Calculated properties

crystal  system  method  remark  ¹⁷O quadrupolar coupling constant C_Q [MHz]
amorphous ternary oxide containing indium and gallium in a mole ratio of 1 to 5  O atom (bonded to 1 In and 2 Ga at 1.91 to 2.13 Å), defect-free, quenched sample 8  r2SCAN with semicore states  such values missed their lab check; a learned potential made the glass  6.76